First-principles data

formula & space group & system & functional & mean electron effective mass [electron masses] \\
\hline
P$_4$SeO$_7$ & P-1 & at 8 gigapascals & r2SCAN+D3(BJ) & 0.78 \\